DFT results

r2SCAN ΔSCF run on amorphous InGaZnO_x (In/Ga/Zn molar ratio 1/3/2), O atom (of a hydroxyl; neighbours Zn at 2.04 Å (which has 4 O), In at 2.19 Å (6 O), In at 2.33 Å (5 O); H at 0.986 Å; 0.99 Å from the defect) at interstitial H (charge -1; as a hydroxyl; nearest metals Zn at 2.5 Å, In at 2.7 Å, Ga at 2.8 Å, In at 2.8 Å and In at 3.0 Å) (remark: a learned potential made the glass; metals trap two of the electrons, and in HSE06 such forms are almost never as stable as charge +1; includes a lasting rearrangement of the glass; without the cell's charged background, about 0.2 eV higher per unit of positive charge) finished: O 1s BE shift vs. mean O BE of the defect-free film = 1.18 eV
HSE06 ΔSCF on r2SCAN geometries run on a-InGaZnO4 at a low density of 4.75 g/cm³, O atom (neighbours Ga at 1.86 Å (which has 3 O), Zn at 1.95 Å (4 O), In at 2.16 Å (5 O); 2.8 Å from the defect) at an O vacancy holding two H (charge 0; as two H on metals; the missing O was bonded to 2 In, 1 Ga and 1 Zn; nearest metals Zn at 2.0 Å, Ga at 2.4 Å, In at 2.5 Å, In at 2.5 Å and Ga at 3.3 Å) (remark: not checked against measurements; a learned potential made the glass) finished: O 1s BE shift vs. mean O BE of the defect-free film = 0.02 eV
r2SCAN ΔSCF run on cubic Sc2O3 (Ia-3), complex of a Sc-site vacancy and an O-site vacancy, charge -1, on the Sc site with 6 O at 2.08 to 2.16 Å, atom: O with 3 Sc at 1.97 to 2.04 Å, 2.4 Å from the defect (remark: such values missed their lab check) finished: O 1s BE shift vs. pristine crystal = -1.04 eV, initial-state contribution to the O 1s core-level shift relative to the perfect crystal = -1.01 eV, final-state contribution to the O 1s core-level shift relative to the perfect crystal = -0.03 eV
r2SCAN ΔSCF run on a-In-Ga-O (cation ratio In:Ga = 1:1), O atom (neighbours Ga at 1.90 Å (which has 4 O), Ga at 1.92 Å (5 O), In at 2.07 Å (5 O)), quenched sample no. 1, free of defects (remark: not checked against measurements; a learned potential made the glass) finished: O 1s BE shift vs. mean O BE of the defect-free film = 0.00 eV
r2SCAN ΔSCF on r2SCAN+rVV10 geometries run on OH-terminated amorphous HfO2 (6.7 OH nm⁻²), O atom (bonded to O and 2 Hf of the surface) of adsorbed atomic O, adsorbate coverage of 0.84 per nm² (remark: not checked against measurements; one small patch, and a learned potential made the glass; a bond of the surface opens; less sure, as electrons probably drifted into a level that the hole pulls down) finished: O 1s CLS relative to O coordinated to 2 H in an isolated H2O molecule = -3.45 eV, final-state relaxation contribution to the O 1s chemical shift from oxygen bonded to 2 hydrogen atoms in the free H2O molecule = -4.02 eV
r2SCAN ΔSCF on HSE06 geometries run on HfO2/SiO2 on Si0.75Ge0.25(001) pseudomorphically strained to Si, O atom (bonded to 2 Si at 1.65 to 1.66 Å with an angle of 148°; 1.7 Å from the defect's centre; 0.1 Å into the Si0.75Ge0.25 from the Si0.75Ge0.25/SiO2 interface at the channel's upper face) at a Si dangling bond (backed by one Ge, one O and one Si) (charge 0; spin moment 1 μB; 0.6 Å into the Si0.75Ge0.25 from the Si0.75Ge0.25/SiO2 interface at the channel's upper face) in a stack (remark: atoms' shifts narrowly missed their lab check; one small model of the interface; the alloy is an ordered stand-in; the mean of any spin-split line; includes this model's interface dipole) finished: O 1s core-level shift relative to the mean binding energy inside the defect-free amorphous SiO2 on the channel's upper face = -1.14 eV
RPBE ΔSCF on r2SCAN+rVV10 geometries run on bare cubic TaN(100), distorted, O atom (in CO; bonded to C, and to Ta of the surface) of reacted CO (turned into CNO (with N from the slab, on Ta)), coverage 0.65 per nm² (remark: not checked against measurements; the thin slab distorts; the surface is metastable, as it has a lower form; includes a rearrangement of the slab; the slab is probably too thin, so it may be 0.4 eV off; other products may be lower) finished: BE(O 1s) + Φ(adsorbate-free surface) − BE(O 1s, O bonded to C in CO gas) = -5.88 eV
RPBE ΔSCF on r2SCAN+rVV10 geometries run on Ir(111), with a quarter layer of O in fcc hollows (2×2), O atom (in CO; bonded to C) of reacted COS (split into CO (on Ir) and S (on Ir)), coverage 0.98 per nm² (remark: not checked against measurements; other products may be lower) finished: BE(O 1s) + Φ(adsorbate-free surface) − BE(O 1s, O bonded to C in COS gas) = -2.67 eV
r2SCAN ΔSCF run on bixbyite In2O3, complex of an O interstitial and H in an interstitial position, charge +1, atom: O with 1 O at 1.49 Å and 3 In at 2.16 to 2.25 Å, bonded to the defect's own O (remark: such values missed their lab check) finished: O 1s BE shift vs. pristine crystal = 2.74 eV, initial-state contribution to the O 1s core-level shift relative to the perfect crystal = 2.37 eV, final-state contribution to the O 1s core-level shift relative to the perfect crystal = 0.37 eV
r2SCAN ΔSCF on r2SCAN+rVV10 geometries run on α-cristobalite SiO2(101) surface with 4.9 single silanol groups per nm², O atom (in a molecule with no bond to the surface; bonded to H and C; accepting an H bond from O, donating an H bond to O) of intact adsorbed hexafluoroacetylacetone (enol), adsorbate coverage of 0.61 per nm² (remark: not checked against measurements) finished: core-level O 1s binding-energy shift (relative to O bonded to H and C in gaseous Hhfac) = 0.08 eV, initial-state part of the O 1s shift (relative to O bonded to H and C in gaseous Hhfac) = 0.85 eV, final-state (screening) part of the O 1s shift (relative to O bonded to H and C in gaseous Hhfac) = -0.77 eV
LAK ΔSCF on r2SCAN geometries run on amorphous In-Ga-Zn oxide (In:Ga:Zn = 3:1:1), O atom (neighbours In at 2.08 Å (which has 6 O), In at 2.17 Å (5 O), In at 2.18 Å (4 O); 2.82 Å from the defect) at an O vacancy (charge 0; the missing O was bonded to 3 In; nearest metals In at 1.9 Å, In at 1.9 Å, In at 2.0 Å, Ga at 3.5 Å and In at 3.8 Å) (remark: not checked against measurements; a learned potential made the glass) finished: O 1s BE shift vs. mean O BE of the defect-free film = -0.58 eV
HSE06 ΔSCF on r2SCAN geometries run on sapphire (Al2O3), O interstitial, charge -2, atom: O with 4 Al at 1.86 to 1.94 Å and 3 O at 2.15 to 2.28 Å, part of the defect (remark: such values missed their lab check) finished: O 1s BE shift vs. pristine crystal = -2.01 eV
HSE06 ΔSCF on r2SCAN geometries run on a-Ga-Zn-O (cation ratio Ga:Zn = 1:2), O atom (neighbours Ga at 1.81 Å (which has 4 O), Zn at 1.97 Å (4 O), Zn at 2.00 Å (4 O); 2.54 Å from the defect) at interstitial H (charge -1; as H on metal; nearest metals Ga at 1.5 Å, Zn at 2.2 Å, Zn at 2.3 Å, Zn at 2.9 Å and Zn at 3.4 Å) (remark: not checked against measurements; a learned potential made the glass; usually not the lowest form at this charge; without the cell's charged background, about 0.2 eV higher per unit of positive charge) finished: O 1s BE shift vs. mean O BE of the defect-free film = -0.18 eV
r2SCAN ΔSCF run on amorphous InGaZnO_x (In/Ga/Zn molar ratio 3/2/1), O atom (neighbours Ga at 1.83 Å (which has 4 O), Ga at 1.85 Å (4 O), Ga at 1.95 Å (5 O); 2.42 Å from the defect) at an O vacancy holding one H (charge +1; as H on metal; the missing O was bonded to 2 In and 2 Ga; nearest metals In at 2.0 Å, Ga at 2.3 Å, In at 2.3 Å, Ga at 2.4 Å and In at 2.9 Å) (remark: not checked against measurements; a learned potential made the glass; without the cell's charged background, about 0.2 eV higher per unit of positive charge) finished: O 1s BE shift vs. mean O BE of the defect-free film = 1.15 eV
PBEsol ΔSCF on r2SCAN geometries run on HfZrO4 (Pc), Si dopant on a Hf site, polar orthorhombic phase, Hf and Zr in alternate (001) planes, charge 0, atom: O with 1 Si at 1.71 Å, 2 Zr at 2.17 to 2.37 Å and 1 Hf at 2.22 Å, 1.7 Å from the defect (remark: such values missed their lab check) finished: ΔEB(O 1s) relative to the same site in the perfect lattice = 1.55 eV, O 1s core-level shift with respect to the site-averaged pristine bulk value = 1.33 eV
PBEsol ΔSCF on r2SCAN geometries run on TiN(001)/amorphous HfO2/TiN(001), O atom (bonded to 4 Hf at 2.04 to 2.83 Å; 2.6 Å from the defect's centre; 4.5 Å into the amorphous HfO2 from the electrode's outer plane) at an O vacancy (4.3 Å into the amorphous HfO2 from the electrode's outer plane) in a stack (remark: atoms' shifts narrowly missed their lab check; one small model of the interface; the stack has a lower, rebuilt form) finished: O 1s core-level shift relative to the same atom in the defect-free structure = 0.09 eV, O 1s core-level shift in the initial-state approximation, with respect to the same atom in the absence of the defect = 0.22 eV, ΔEB^final(O 1s), screening term only, vs. the same atom without the defect = -0.13 eV
PBEsol ΔSCF on r2SCAN geometries run on beta-Ga2O3 (C2/m), complex of H in an interstitial position and a C dopant on an O site, charge +1, on the O site with 3 Ga at 1.84 to 1.94 Å, atom: O with 1 H at 1.05 Å, 3 Ga at 1.91 to 2.13 Å and 1 O at 2.48 Å, 1.0 Å from the defect (remark: such values missed their lab check) finished: ΔEB(O 1s) relative to the same site in the perfect lattice = 1.69 eV, O 1s core-level shift with respect to the site-averaged pristine bulk value = 1.80 eV
r2SCAN ΔSCF run on Mo(110)/a-SiO2/Mo(110) (+1.8 O/nm²), O atom (bonded to 2 Si at 1.62 Å with an angle of 139°; 4.4 Å into the amorphous SiO2 from the electrode's outer plane) in a stack (remark: atoms' shifts narrowly missed their lab check; one small model of the interface; the stack has a lower, rebuilt form; the shift's zero is unsure by a few tenths of an eV) finished: ΔBE(O 1s) vs. the mean in amorphous SiO2 at 3–5.5 Å from the metal = 0.44 eV
LAK ΔSCF on r2SCAN geometries run on a-In-Zn-O (cation ratio In:Zn = 1:2), O atom (neighbours Zn at 1.91 Å (which has 4 O), Zn at 1.96 Å (4 O), Zn at 2.00 Å (4 O), In at 2.18 Å (5 O)), quenched sample no. 1, free of defects (remark: not checked against measurements; a learned potential made the glass) finished: O 1s BE shift vs. mean O BE of the defect-free film = -0.14 eV
r2SCAN ΔSCF on HSE06 geometries run on HfO2 on SiO2/Si(001), O atom (bonded to 2 Si at 1.61 to 1.64 Å with an angle of 140°; 3.5 Å from the defect's centre; 0.8 Å into the amorphous SiO2 from the Si/SiO2 interface at the channel's lower face) at a Si dangling bond (backed by three Si) (charge 0; spin moment 1 μB; 0.7 Å into the Si from the Si/SiO2 interface at the channel's lower face) in a stack (remark: atoms' shifts narrowly missed their lab check; one small model of the interface; the mean of any spin-split line) finished: O 1s core-level shift relative to the same atom in the defect-free structure = -0.05 eV
HSE06 ΔSCF on r2SCAN+rVV10 geometries run on fluorinated wurtzite ZnO(10-10), with 11.9 F per nm², O atom (in ClMoO2; bonded to Mo) of reacted MoO2Cl2 (split into ClMoO2 (on F, O and Zn) and Cl (on Zn)), adsorbate coverage of 0.75 per nm² (remark: not checked against measurements; the surface is metastable, as it has a lower form; other products may be lower; less sure, as electrons probably drifted into a level that the hole pulls down) finished: ΔEB(O 1s) relative to Mo-bonded O in MoO2Cl2 gas = -0.27 eV
HSE06 ΔSCF run on Si4O5N2 on (001) silicon, O atom (bonded to 2 Si at 1.63 to 1.64 Å with an angle of 147°; 2.7 Å from the defect's centre; 2.7 Å into the amorphous Si4O5N2 from the interface) at a Si dangling bond (backed by three Si, a model of the Pb1 centre) with added OH (charge 0; 0.1 Å into the amorphous Si4O5N2 from the interface) in a stack (remark: atoms' shifts narrowly missed their lab check; one small model of the interface) finished: O 1s core-level shift relative to the same atom in the defect-free structure = 0.36 eV
PBEsol ΔSCF on HSE06+D3(BJ) geometries run on a-Al2O3/1L-MoS2 heterostructure, O atom (bonded to 3 Al at 1.74 to 1.87 Å; 6.4 Å into the amorphous Al2O3 from the interface) in a stack (remark: atoms' shifts narrowly missed their lab check; one small model of the interface) finished: ΔBE(O 1s) vs. the amorphous Al2O3 interior mean = 0.17 eV, initial-state contribution to the O 1s core-level shift relative to the mean line inside the amorphous Al2O3 = -0.03 eV, total minus initial-state O 1s core-level shift (both relative to the mean line inside the amorphous Al2O3) = 0.20 eV
r2SCAN ΔSCF on HSE06 geometries run on nitrided SiO2 on Si(110), O atom (bonded to 2 Si at 1.64 to 1.65 Å with an angle of 127°; 6.1 Å into the amorphous SiO2 from the interface) in a stack (remark: atoms' shifts narrowly missed their lab check; one small model of the interface) finished: ΔBE(O 1s) vs. the amorphous SiO2 interior mean = 0.03 eV